Calculated properties

- self-trapped holes (a peroxide at charge +2) in amorphous In-Ga-Zn oxide (In:Ga:Zn = 3:2:1), on atoms within a few Å of an O site at the top of the valence band, originally bonded to Zn at 1.90 Å, Ga at 1.90 Å, Zn at 1.97 Å, In at 2.18 Å: HISS (remark: a learned potential made the glass; not checked against measurements, and a related check on crystals missed; a single hole may be bound too weakly; one site in one model; includes a lasting rearrangement of the glass) (+2/+1) CTL below the CBM 1.86 eV, (+1/0) CTL below the CBM 2.12 eV, (+2/+1) CTL above the VBM 1.46 eV, (+1/0) CTL above the VBM 1.20 eV
- an O vacancy in amorphous InGaZnO4 of low density (5.53 g/cm³), 168-atom sample no. 5: DFT-HSE06 (remark: a learned potential made the glass; not checked against measurements; the RPA puts such levels lower in energy; corrected for the glass's own relaxation) (+2/0) charge transition level below the conduction band minimum, between the most stable site of each charge state -0.06 eV